PBEsol (partly with r2SCAN force constants) + T-matrix and Boltzmann transport run on zinc-blende SiC, substitutional tellurium on the carbon site, 1E20 defects/cc, defect charge +2, free-carrier scattering off (remark: the same calculation in r2SCAN missed its lab check on dopants that give free carriers) finished: average phonon-defect scattering rate at 2 THz due to the mass difference only = 1.8 ns⁻¹, average phonon-defect scattering rate at 3 THz due to the mass difference only = 17 ns⁻¹, average phonon-defect scattering rate at 4 THz due to the mass difference only = 170 ns⁻¹, average phonon-defect scattering rate at 6 THz due to the mass difference only = 190 ns⁻¹, average phonon-defect scattering rate at 8 THz due to the mass difference only = 73 ns⁻¹, average phonon-defect scattering rate at 12 THz due to the mass difference only = 88 ns⁻¹